With PBEsol, we obtain for Al8 C1 N4 S2 Si1 (Amm2) a formation enthalpy of -0.7 eV atom⁻¹. With HSE06, we obtain for the (001) facet of La1 Pd1 Sn2 (Cmcm) (4.6 Å thick) (remark: doubtful: it includes the strain energy of another functional's geometry) a surface energy of 0.9 J/m². With HSE06, we obtain for a neutral vacant platinum site (next to 2 Pt and 8 Ti) in Pt5 Ti3 (P4/mmm) (32-atom supercell, Pt-rich conditions) (remark: doubtful: it includes the strain energy of another functional's geometry) a defect formation enthalpy ΔH_f of 2.9 eV. With PBEsol, we obtain for an arsenic-for-tin substitution (next to 2 Si and 2 Sn) in Ge1 Si11 Sn2 (P1) (1/4 substitution) an electronic density of states near the Fermi level (within about 0.4 eV) of 0.184 states/eV per atom. With r²SCAN+D3(BJ), we obtain for Se2 Te1 (C2/m) a unit-cell parameter a of 8.041 Å, a cell length b of 3.944 Å, a lattice parameter c of 5.336 Å, a crystallographic density D_x of 5.609 g cm⁻³, a mean nearest-neighbour distance of 2.546 Å and a lattice parameter β (conventional cell) of 92.31 degrees. With N12, we obtain for the (101) facet of Ga1 Sb2 Ti5 (I4/mcm) (11.5 Å thick) (remark: doubtful: it includes the strain energy of another functional's geometry) a surface energy of 1.9 J/m². Calculations on V4 W3 (I4/mmm) with HSE06 yield an electronic density of states near the Fermi level (within about 0.2 eV) of 0.815 states/eV per atom. With r2SCAN, we obtain for Cd1 Pb5 S6 (C2/m) (remark: doubtful) a conduction-band effective mass of 0.22 m_e. With PET-OMat-S (machine-learned potential), we obtain for a 2D form of Ag1 P2 S6 V1 (remark: not the ground state) a formation enthalpy of -0.4 eV atom⁻¹. With r²SCAN+D4, we obtain for the (100) facet of Al4 Ca1 (I4/mmm) (10.7 Å thick) a workfunction of 3.9 eV. With MACE-MPA-0 (machine-learned potential), we obtain for Pb substituting for Ag in Zr2Ag (I4/mmm) (1 in 9) (remark: doubtful: it relaxed to a cell whose proportions differ from the given one's by over 8%) a ΔE_sub of -0.1 eV. Calculations on a nickel-for-platinum substitution (6-fold site) in Ga4 La3 Pt4 (C2/m) (1/12 substitution) with r2SCAN yield an electronic density of states near the Fermi level (within about 0.4 eV) of 0.469 states/eV per atom. Calculations on the (100) surface of stannite Cu2HgSiTe4 (I-42m) (6.1 Å film) with HSE12 yield a computed band-gap energy of 1.5 eV. Calculations on a (101) slab of Ru5 Si4 Ta1 (thickness: approx. 9 Å, indexing: ordered cell, substitution: Ir for outermost Ru) with PBEsol yield a workfunction of 4.9 eV. Calculations on a neutral tin-on-copper antisite defect (next to 10 Cu and 2 Sn) in Cu8 Sn1 (I4/mmm) (periodic cell with 27 atoms) with BEEF-vdW yield an electronic density of states near the Fermi level (within about 0.4 eV) of 0.299 states/eV per atom. Calculations on the (110) facet of Al1 Ca2 Sr1 (P4mm) (5.4 Å thick) with HSE06 (remark: doubtful) yield an electronic density of states near the Fermi level (within about 0.2 eV) of 0.750 states/eV per atom. With r2SCAN, we obtain for a neutral vacant palladium site in Pd2 Sc1 Ti1 (P4/mmm) (periodic cell with 32 atoms) a mean outward relaxation of the nearest neighbours around the defect of -0.022 Å and a maximum change in position of a host atom of 0.152 Å. Calculations on an aluminum-for-copper substitution in Ba2 Cu1 O4 Zn1 (P4/mmm) (1/4 substitution) with LDA (remark: doubtful: it includes the strain energy of another functional's geometry) yield a ΔE_sub of -4.7 eV. Calculations on the (010) facet of Gd1 O2 (C2/m) (5.8 Å thick) with PBEsol yield a magnetic moment per atom of 2.3 μB per atom. With PBEsol, we obtain for the (100) facet of Co1 Sc1 Zr2 (Pnma) (15.4 Å thick) a workfunction of 3.6 eV. Calculations on the (11-20) facet of Fe1 La2 O6 Pd1 (R-3) (8.5 Å thick) with HISS (remark: not the ground state) yield a computed band-gap energy of 1.1 eV. With HSE06, we obtain for As1 Bi1 Ca2 (P4/mmm) (remark: doubtful) an electronic density of states near the Fermi level (within about 0.2 eV) of 0.324 states/eV per atom and a mean Fermi speed of 10.29 10⁵ m/s. With HSE06, we obtain for a (001) slab of Ni1 Si1 W1 (thickness: approx. 10 Å, indexing: ordered cell, substitution: Co for outermost W) a computed band-gap energy of 0.0 eV. Calculations on a neutral vacant oxygen site (next to 1 As and 1 Fe) in As2 Cu1 Fe2 H2 O10 (P-1) (periodic cell with 34 atoms) with HSE06 (remark: not the ground state; doubtful) yield a computed largest energy gap near the Fermi level of 2.216 eV, a computed highest occupied to lowest unoccupied eigenvalue gap of 2.216 eV, a M_tot per cell of 18 μ_B and a maximum local spin moment of 4.263 μ_B.